Compound, System, Method, Remark, Result
(-111)-oriented monoclinic HfO2 after surface hydroxylation (2.3 × 10¹⁴ terminal and 2.3 × 10¹⁴ bridging OH groups/cm²), "surface Hf atom (bonded to 6 O, and to N of the adsorbate; 1.8 Å below the adsorbate-free surface's top heavy atom; one of 2 alike) beside the adsorbed product of the step O-Hf(NMe2)3* + O → O-Hf(NMe2)2(NMeCH2)* + OH (earlier: Hf(NMe2)4 binds at O-H and loses NMe2 as HNMe2), surface concentration Γ = 0.76 nm⁻²", r²SCAN ΔSCF on r²SCAN+rVV10 geometries, "its lab check passed, but had no case like this; its calibration, in a metal, may not carry over; the product may have lower forms; less sure for a transition metal in a compound", "core-level Hf 4f7/2 binding energy (from the vacuum level of the adsorbate-free surface, calibrated to one measured line) 21.25 eV"
"Si(100)-(2×1), with one Cl on each dimer atom", "Hf atom (in C13H17HfO; bonded to O and 10 C, and to Cl of the surface) of reacted Hf(MeCp)2Me(OMe) (split into C13H17ClHfO (with Cl from the slab, with no bond to the surface) and CH3 (on Si)), coverage 0.42 per nm²", PBEsol ΔSCF on r²SCAN+rVV10 geometries, "its lab check passed, but had no case like this; its calibration, in a metal, may not carry over; other products may be lower; less sure for a transition metal in a compound", "core-level Hf 4f7/2 binding energy (from the vacuum level of the adsorbate-free surface, calibrated to one measured line) 20.73 eV"
adsorbate-free In2O3(111) in the bixbyite structure, "Hf atom (bonded to 4 N, and to O of the surface) of intact adsorbed Hf(NMe2)4, surface concentration Γ = 0.56 nm⁻²", r²SCAN ΔSCF on r²SCAN+rVV10 geometries, "its lab check passed, but had no case like this; its calibration, in a metal, may not carry over; less sure for a transition metal in a compound", "core-level Hf 4f7/2 binding energy (from the vacuum level of the adsorbate-free surface, calibrated to one measured line) 20.95 eV"
"bare θ-TaN(0001), ending in Ta", "Hf atom (in Cl2Hf; bonded to 2 Cl, and to 3 Ta of the surface) of reacted HfCl4 (split into Cl2Hf (on Ta) and 2 × Cl (on Ta)), surface concentration Γ = 1.12 nm⁻²", r²SCAN ΔSCF on r²SCAN+rVV10 geometries, "its lab check passed, but had no case like this; the surface is metastable, as it has a lower form; its calibration, in a metal, may not carry over; other products may be lower; less sure for a transition metal in a compound", "core-level Hf 4f7/2 binding energy (from the Fermi level, calibrated to one measured line) 14.75 eV"